Simulation summary

L12 Fe₃Ga by BEEF-vdW => DOS within ~0.4 eV of EF 0.619 states/eV per atom, spin polarization P close to the Fermi level -24.47 %, largest atomic spin magnetic moment 2.346 Bohr magnetons [lab value: Fe3Ga (Fm-3m): ordered moment = 2.18 μB (for Fe, 298 K, site D)]
Zr6FeAl2 (P-62m), neutral Al vacancy, 27-atom cell by MS-B86bl => DOS within ~0.4 eV of EF 1.121 states/eV per atom
InBi₄Te₇ (P3̄m1, No. 164), neutral Bi vacancy (site 1 of 2), 36-atom host supercell by HISS (remark: doubtful: the average over energy may be far from the value at the Fermi level itself, and can even change the other way) => DOS within ~0.4 eV of EF 0.096 states/eV per atom
YCo2Ga2 (Cmme) by vdW-DF-cx => DOS within ~0.4 eV of EF 0.746 states/eV per atom
BaSr4Zn (P4/mmm), In substituting for Zn, 1 in 4 by HISS => DOS within ~0.4 eV of EF 0.996 states/eV per atom
Ni₂CuAl (I4/mmm, No. 139) by r2SCAN => DOS within ~0.4 eV of EF 0.373 states/eV per atom
Hf₃TiC₂N₂ (P4/mmm, No. 123), neutral Ti-on-Hf antisite (next to 2 C and 4 N), 32-atom host supercell by HSE06 => DOS within ~0.4 eV of EF 0.229 states/eV per atom
MoSi2-type Au₂Al, Pb-on-Al substitution, substitution level 1/9 by PBEsol => DOS within ~0.4 eV of EF 0.281 states/eV per atom
TaSi₂ (P3₂12, No. 153), Ni-on-Ta substitution, substitution level 1/9 by SG4 => DOS within ~0.4 eV of EF 0.322 states/eV per atom
Au₂Zn₂Al (P2/c, No. 13) by r2SCAN => DOS within ~0.4 eV of EF 0.269 states/eV per atom
YbBi₂O₄Br (P4/mmm, No. 123), neutral Bi-on-Yb antisite, 32-atom host supercell by HSE06 => DOS within ~0.4 eV of EF 0.206 states/eV per atom
La₅GaAl₂ (I4/mcm, No. 140), neutral Ga vacancy, 32-atom host supercell by PBEsol => DOS within ~0.4 eV of EF 1.048 states/eV per atom